| Crystal | Space group | Case | Functional | Remark | Result |
|---|---|---|---|---|---|
| β-Ga2O3 | C2/m | Hf on Ga's site next to a vacancy of Ga, on the Ga site with 4 O neighbours at a mean 1.84 Å and the Ga site with 4 O neighbours at a mean 1.84 Å, net spin 1 μB at charge -1 and 0 μB at charge -2, in a metastable form at charge -2 | HSE06 | it has rearranged away from the named sites; one charge is never the lowest (negative U) | transition level above valence band (-1/-2) 2.19 eV; transition level below conduction band (-1/-2) 2.02 eV |
| ZrSiO4 | I41/amd | interstitial W | DD-RSH-CAM | a lower state may be missing; spin-orbit coupling matters here, and is left out; less sure for a partly filled d or f shell; a charge may not be stable; this method missed its lab check | transition level above valence band (+5/+4) 3.50 eV; transition level below conduction band (+5/+4) 4.49 eV; transition level above valence band (+4/+3) 3.72 eV; transition level below conduction band (+4/+3) 4.28 eV |
| In_i in amorphous LaAlO3 | - | cell average, taking the minimum-energy configuration from each cell | DD-PBE0 on r²SCAN geometries | not checked against measurements; a learned potential made the glass; charge or spin leaves the guest in some cells | transition level above valence band (+1/0) 4.77 eV |
| Ga3AlP4 | No. 215 | molybdenum-for-gallium substitution, alloy with an ordered atomic arrangement | HSE06 | less sure for a partly filled d or f shell | transition level above valence band (+1/0) 1.03 eV; transition level below conduction band (+1/0) 1.26 eV; transition level above valence band (0/-1) 1.72 eV; transition level below conduction band (0/-1) 0.57 eV |
| zinc-blende aluminum phosphide | No. 216 | gold-for-aluminum substitution | r²SCAN with HSE06 band edges | spin-orbit coupling matters here, and is left out; less sure for a partly filled d or f shell | transition level above valence band (0/-1) 1.13 eV; transition level below conduction band (0/-1) 1.16 eV; transition level above valence band (-1/-2) 1.73 eV; transition level below conduction band (-1/-2) 0.55 eV |
| sinoite (disilicon dinitride oxide) | - | phosphorus-for-silicon substitution, total magnetic moment 0 μB for q = -1 and 1 μB for q = -2 | HISS | it has rearranged away from the named sites; one charge is never the lowest (negative U); this method missed its lab check | transition level above valence band (-1/-2) 6.93 eV; transition level below conduction band (-1/-2) 0.50 eV |
| rhombohedral lanthanum aluminate | No. 167 | palladium-for-lanthanum substitution | r²SCAN with HSE06 band edges | less sure for a partly filled d or f shell; r2SCAN misplaces the host's 4f levels; the host's gap may be too narrow | transition level above valence band (+1/0) 1.02 eV; transition level below conduction band (+1/0) 4.30 eV; transition level above valence band (0/-1) 1.89 eV; transition level below conduction band (0/-1) 3.43 eV; transition level above valence band (-1/-2) 2.57 eV; transition level below conduction band (-1/-2) 2.75 eV |
| Co_i in amorphous Zn2SiO4 | - | cell average, taking the minimum-energy configuration from each cell | DD-PBE0 on r²SCAN geometries | not checked against measurements; a learned potential made the glass; charge or spin leaves the guest in some cells; an electronic state is unsure; this method may prefer other sites | transition level above valence band (+2/0) 4.44 eV; transition level above valence band (0/-1) 5.31 eV |